Calculated properties

Task: estimate the r²SCAN result for InNb2Ti [P4/mmm].
Answer: 5p-projected electron count per In site in the occupied bands 2.5 and occupied In 5p band center relative to the Fermi level -2.57 eV

Q: What does r²SCAN give for Zr2PuN4 [Cmcm]?
A: The Pu-projected spin moment magnitude from a calculation with spin-orbit coupling is 3.33 μ_B.